Simulation summary

vacancy of Sb in free-standing monolayer antimonene (buckled honeycomb) by r²SCAN+rVV10 + spin-orbit coupling (remark: such values missed their lab check) -> (0/-1) defect level above the top of the valence band 1.04 eV, (0/-1) defect level below the bottom of the conduction band 0.19 eV, ε(0/-1) vs. vacuum -3.76 eV
(101) face of alpha-cristobalite SiO2 with 2.4 O-bound trimethylsilyl groups and 2.4 OH groups per square nanometre, F atom (bonded to Hf; one of 4 alike) of intact adsorbed HfF4, coverage 0.61 per nm² by HSE06 ΔSCF on r²SCAN+rVV10 geometries (remark: not checked against measurements; one of several forms of this termination) -> F 1s XPS chemical shift referenced to the F atom bonded to Hf in the free HfF4 molecule -2.46 eV
w-GaN:Y with Y at 8.33% of cation sites, stress-free, one quasi-random Ga44Y4N48 cell, uniform polarization reversal through the layered hexagonal structure by HSE06 on r²SCAN+rVV10 geometries -> theoretical band gap (at the transition state) 2.57 eV
amorphous GaZnO_x (Ga/Zn = 1/2), O atom (of those within 4 Å) whose 1s level changes most at an O vacancy (charge 0) by LAK ΔSCF on r²SCAN geometries (remark: not checked against measurements; a learned potential made the glass; some sites include a lasting rearrangement of the glass) -> O 1s BE shift vs. the defect-free film's O mean (average of 7 sites) -0.03 eV, O 1s chemical shift with respect to the average O 1s binding energy in the defect-free film, lowest of 7 sites -0.96 eV, O 1s chemical shift with respect to the average O 1s binding energy in the defect-free film, highest of 7 sites 1.10 eV, O 1s ΔBE spread (1σ over 7 sites) 0.72 eV